(101) surface of α-cristobalite SiO₂ with 4.9 Q³ silanols/nm², band of the bend of OH bonded to Si (mixed with the Si-O stretch of OH bonded to Si; motion of the slab's own bonds; 5 modes per cell) at the reacting site after the step O-SiMe3* + Al2Me6 → O-Al2Me5* + SiMe4 (earlier: SiMe3(NMe2) binds at O-H and loses NMe2 as HNMe2), computational cell 1.6 nm² in area by rev-vdW-DF2 (remark: such values missed their lab check in r2SCAN+rVV10; the product may have lower forms) -> intensity-weighted harmonic frequency ΣI_iω_i/ΣI_i 864 cm^-1